| compound | case | functional | remark | result |
|---|---|---|---|---|
| amorphous HfO2 between Ti3AlC(001) electrodes | C vacancy (2.0 Å into the electrode from the electrode's outer plane; nearest its centre are Ti at 2.0 Å, Ti at 2.0 Å and Ti at 2.0 Å) in a stack | PBEsol on r2SCAN geometries | atoms' shifts narrowly missed their lab check; one small model of the interface; the stack's own moments are left out | defect-induced initial-state Ti 2p binding-energy shift averaged over 4 atoms 2.0 Å from the defect center 0.00 eV; Ti 2p ΔBE due to the defect (initial state, single atom, r = 2.1 Å from the defect centre) -0.10 eV; Ti 2p ΔBE due to the defect (initial state, single atom, r = 2.2 Å from the defect centre) 0.00 eV; Al 2p ΔBE due to the defect (initial state, single atom, r = 3.4 Å from the defect centre) -0.09 eV; defect-induced initial-state Al 2p binding-energy shift averaged over 2 atoms 3.5 Å from the defect center -0.08 eV; defect-induced initial-state Al 2p binding-energy shift averaged over 5 atoms 3.6 Å from the defect center -0.04 eV |
| metal-insulator-metal stack of monoclinic (010) HfO2 with (001) TiN electrodes and an additional oxygen dose of 7.5 × 10¹⁴ atoms/cm² | Ti on Hf's site (2.9 Å into the monoclinic HfO2(010) from the electrode's outer plane; nearest its centre are Ti at 0.0 Å, O at 1.9 Å and O at 1.9 Å) in a stack | PBEsol on r2SCAN geometries | atoms' shifts narrowly missed their lab check; one small model of the interface | Ti 2p ΔBE due to the defect (initial state, single atom, r = 3.1 Å from the defect centre) -0.06 eV; N 1s ΔBE due to the defect (initial state, single atom, r = 3.1 Å from the defect centre) -0.03 eV; O 1s ΔBE due to the defect (initial state, single atom, r = 3.1 Å from the defect centre) -0.05 eV; change in Ti 2p binding energy on introducing the defect (initial-state model, single atom, lower in value of 2 kinds of site 3.2 Å from the defect centre) -0.03 eV; defect-induced chemical shift of the titanium 2p binding energy (initial state, one atom, higher-valued of 2 environments at 3.2 Å from the defect centre) 0.03 eV; Hf 4f ΔBE due to the defect (initial state, single atom, r = 3.2 Å from the defect centre) -0.04 eV |